C18H10Cl2N2O4 (P21/c, monoclinic), at 6 GPa | r²SCAN+D3(BJ) | lattice parameter along the a axis: 11.81 Å | length of lattice vector b: 3.306 Å | unit-cell edge length c: 16.95 Å | density ρ: 2.158 g cm⁻³ | average nearest-neighbor distance ⟨dNN⟩: 1.199 Å | shortest C–X distance (X in the first shell): 1.073 Å
Al4Rh3 (R-3m, rhombohedral) | SevenNet-l3i5 (machine-learned potential) | shear modulus (VRH average): 41.99 GPa | Hill-averaged Young's modulus: 115.7 GPa | C11: 232.2 GPa | C12: 134.8 GPa | C13: 110.5 GPa | C33: 244.2 GPa
NTi3Zr3 (P1, triclinic), at 3 GPa | PBEsol | density of electronic states g(E) within roughly 0.2 eV on either side of the Fermi level: 1.082 states/eV per atom
HgSTeZn (R3m, rhombohedral) | vdW-DF2 | formation energy per atom: -0.3 eV atom⁻¹